F⁻-induced Mo–O bond scission in the MoO₃ model cluster MoO₂(OH)-OMoO₂OH in water, with 1 additional explicit H₂O, etchant 1 mol/L, path beginning with the incoming ligand binding to the metal by LC-ωPBE-D3(BJ)/SMD//B3LYP-D4 (remark: this method missed its lab check; the change with temperature is unreliable; the metal has fewer neighbors than in many solids, so may react far more easily than its film; the metal may hold too few waters; with so few waters the barrier may be far off; ωB97M-V's barriers on metals are below measured ones; forms with a further bridge, which can be much lower, were left out) -> log₁₀(k_TST/s⁻¹) per bond (80 °C, [etchant] = 1 M) 7.5
the aqueous cleavage of the Si-Ge bond of SiH(GeH3)F-GeH3 (a cluster model of SiGe) by OH⁻, 3 further explicit waters, etchant at 1 mol/L, associative path by ωB97M-V/C-PCM//B3LYP-D4 (remark: this method missed its lab check; the change with temperature is unreliable; ωB97M-V's barriers for Ge and SiGe are far above those from measured etch rates) -> log₁₀(k_TST/s⁻¹) per bond (80 °C, [etchant] = 1 M) 7.0
breaking of the Si-O bond in a cluster model of SiO₂, Si(OH)F₂-OSiH₃, on reaction with OH⁻ in the aqueous phase, associative path, 1 extra explicit water, 1 M etchant by r2SCAN-D4/SMD//B3LYP-D4 (remark: this method missed its lab check; the change with temperature is unreliable; with so few waters the barrier may be far off) -> log₁₀(k_TST/s⁻¹) per bond (80 °C, [etchant] = 1 M) 4.7
H₃O⁺-assisted cleavage of the Zr–N bond in ZrF₃-NH₂ (a model cluster for the oxidized zirconium nitride surface) by HF in water, 3 additional explicit water molecules, 1 M preassociated etchant, incoming ligand binds to the metal first by PBE0-D3(BJ)/SMD//B3LYP-D4 (remark: this method missed its lab check; the change with temperature is unreliable; the metal has fewer neighbors than in many solids, so may react far more easily than its film; the metal may hold too few waters; ωB97M-V's barriers on metals are below measured ones) -> log10 of the per-bond transition state theory rate in s⁻¹ at 80 °C with 1 M preformed etchant complex 4.3